AgMn5I12 in C2/m
functional: r²SCAN+U+rVV10
calculated band gap Eg of the nonmetallic spin channel: 2.83 eV